* hexagonal Ga₃PdSi₂Y₃ (P-62m, #189): r²SCAN mean atomic volume 19.3 Å³/atom
* orthorhombic Cu₅Fe (Amm2, #38): r²SCAN formation energy per atom 0.10 eV/atom
* hexagonal Al₅Ba₂GaSr₃ (P-6m2, #187): r²SCAN closest Al–Al contact distance 2.70 Å, shortest Sr–Al distance 3.40 Å, shortest Sr–Ga distance 3.40 Å, shortest Ba–Al distance 3.64 Å
* TlGa3I4 (Cmmm): r2SCAN+rVV10 I 5p PDOS per atom integrated over occupied states 5.1, VBM-referenced center of mass of the occupied I 5p partial DOS -2.66 eV
* monoclinic Ga₂Pd₄Sr₃ (C2/m, #12): r²SCAN free-carrier plasma energy without interband screening 4.06 eV, minimum unscreened plasma energy over polarizations 2.21 eV, lowest bulk plasmon energy 6.91 eV, −Re(ε)/Im(ε) at a wavelength of 633 nm 0.81, solar absorptance of an opaque sample 37 %, T_lum (film thickness 10 nm) 47 %
* cubic MnRhRuSn (F-43m, #216): r²SCAN average Bader charge of Mn 0.84 e, average Bader charge of Ru -0.68 e, average Bader charge of Rh -0.78 e, average Bader charge of Sn 0.62 e
* Ca2In3Sn4 (C2/m): r²SCAN ε2^inter(3 eV) 10, ε2^inter(5 eV) 3.9
* trigonal Cs₂ErGdTe₄ (P-3m1, #164): r2SCAN+rVV10 shifted to the HSE06 gap zero-frequency electronic refractive index 2.49, electronic part of the relative permittivity (εel) 6.18, real refractive index (589 nm) 2.80, optical birefringence (λ → ∞) 0.107, 589 nm birefringence 0.233, lowest photon energy with direct absorption coefficient α_dir ≥ 1 μm⁻¹ 2.51 eV
* rhombohedral BaCo₆S₈ (R-3, #148): r²SCAN mean Ba Bader volume 24.7 Å³, mean Co Bader volume 10.3 Å³, mean S Bader volume 20.9 Å³
* monoclinic AuSb₂Se (C2/m, #12): r²SCAN shortest Au–Sb distance 2.81 Å, shortest Sb–Se distance 2.99 Å
* rhombohedral AgPdPt₂Sc₄ (R-3m, #166): r²SCAN lightness (L*) 70, CIELAB a* 5, yellowness (b*) 26, chroma C* 26
* orthorhombic B₂NiTi₂ (Cmmm, #65): r²SCAN average Bader charge of Ti 1.47 e, average Bader charge of Ni -0.87 e, average Bader charge of B -1.04 e
* triclinic HNaO₈P₂Zn₂ (P-1, #2): r²SCAN electron effective mass at 7° from [110] 0.50 mₑ, electron effective mass at 25° from [1−10] 0.51 mₑ, effective electron mass at 10° to the ab-plane normal 0.55 mₑ
* triclinic C₁₀H₁₅ClN₄O₂S (P-1, #2): r2SCAN+rVV10 density of states effective mass for electrons 7.0 mₑ, effective conduction band density of states (300 K) 4.7e+20 cm⁻³, energy difference between the first and second conduction bands 0.15 eV, effective mass of a hole (m*h) 38 mₑ, valence band DOS mass 15 mₑ, VB effective density of states at 300 K 1.5e+21 cm⁻³
* monoclinic Mg₄PtSn (C2/c, #15): r²SCAN free-carrier plasma energy without interband screening 3.72 eV, minimum unscreened plasma energy over polarizations 3.25 eV, lowest bulk plasmon energy 11.51 eV, −Re(ε)/Im(ε) at a wavelength of 633 nm 0.38, solar absorptance of an opaque sample 35 %, T_lum (film thickness 10 nm) 20 %
* C14H17NO2 (P21): r2SCAN+rVV10 energy above the convex hull 131 meV per atom, E_coh 4.85 eV/atom, density ρ 1.38 g cm⁻³
* rhombohedral Na₆O₆U (R-3, #148): r²SCAN U 6d PDOS per atom integrated over occupied states 1.8, VBM-referenced center of mass of the occupied U 6d partial DOS -2.60 eV, U 5f PDOS per atom integrated over occupied states 2.5, VBM-referenced center of mass of the occupied U 5f partial DOS -1.33 eV, O 2p PDOS per atom integrated over occupied states 4.9, VBM-referenced center of mass of the occupied O 2p partial DOS -1.36 eV
* orthorhombic O₂SrZn (Pna2₁, #33): r²SCAN mean Sr Bader volume 18.5 Å³, mean Zn Bader volume 11.6 Å³, mean O Bader volume 16.3 Å³
* orthorhombic B₂PbS₄ (Cccm, #66): r²SCAN computed spin-orbit-corrected direct band-gap energy 2.04 eV
* tetragonal GaHfRhSc (P4mm, #99): r²SCAN lightness (L*) 76, CIELAB a* 1, yellowness (b*) 3, chroma C* 3
* orthorhombic Ga₂MoO₁₀Se₂ (Pnma, #62): HSE06 computed band gap 4.95 eV
* MnZr2N3 (Immm): r²SCAN magnetic moment 0.00 Bohr magnetons per atom
* trigonal CuF₈K₃Li₂ (P-3m1, #164): r²SCAN formation energy per atom -2.68 eV/atom
* monoclinic FeO₇P₂Pb (P2₁/c, #14): r2SCAN+U largest sphere-integrated spin magnetisation 3.42 μ_B, energy of the lowest competing magnetic order relative to the lowest altermagnetic order -0.5 meV per magnetic atom
* orthorhombic Ni₂TaZr₃ (Fmm2, #42): r²SCAN electric field gradient (EFG) Vzz at tantalum nuclei -11.5 ×10²¹ V/m², tantalum electric field gradient (EFG) asymmetry parameter 0.57, absolute value of eQV_zz/h at the tantalum nucleus 879 MHz, position of the highest-frequency peak in the tantalum NQR spectrum 182 MHz, electric field gradient (EFG) Vzz at nickel nuclei -1.71 ×10²¹ V/m², nickel electric field gradient (EFG) asymmetry parameter 0.71
* orthorhombic GeRuSm (Pnma, #62): r²SCAN Ge 4p PDOS per atom integrated over occupied states 2.7, barycentre of the filled part of the Ge 4p band referenced to the Fermi energy -3.04 eV
* monoclinic AgO₅PbPu (C2/c, #15): r2SCAN+U magnetic moment 0.00 Bohr magnetons per atom
* orthorhombic Ga₂HfMo (Pnma, #62): r²SCAN real part of the dielectric function at 633 nm 6.7, ε″(633 nm) 20
* rhombohedral Hf₂MgRh₄Zr (R-3m, #166): r²SCAN mean Mg Bader volume 5.5 Å³, mean Hf Bader volume 13.4 Å³, mean Zr Bader volume 12.5 Å³, mean Rh Bader volume 22.5 Å³
* Ti4W2In3C3 (C2/c): r²SCAN shortest W–C distance 2.06 Å, shortest Ti–C distance 2.11 Å, shortest Ti–In distance 2.96 Å
* tetragonal BaFe₂LaO₆ (P4/mmm, #123): r2SCAN+U modulus of rigidity 95.5 GPa, elastic modulus 242 GPa, Poisson coefficient 0.27, density ρ 6.59 g cm⁻³, incompressibility K 173 GPa, universal anisotropy index A^U 0.16
* rhombohedral F₁₂In₃RbTl₂ (R-3m, #166): r²SCAN density of states effective mass for electrons 0.69 mₑ, effective conduction band density of states (300 K) 1.4e+19 cm⁻³, energy difference between the first and second conduction bands 1.68 eV, effective mass of a hole (m*h) 24 mₑ, valence band DOS mass 22 mₑ, VB effective density of states at 300 K 2.6e+21 cm⁻³